Calculated properties

Calculations on a free-standing HfO2 slab (parent phase: polar orthorhombic Pca21, orientation: (100), cation layers: 4) (polar axis ∥ c, adsorbate-free) with HSE06 on r2SCAN+rVV10 geometries (remark: this method missed its lab check; the k-mesh can miss a band edge) yield an ionisation energy (from the bulk band edge, mean of both faces) of 8.69 eV.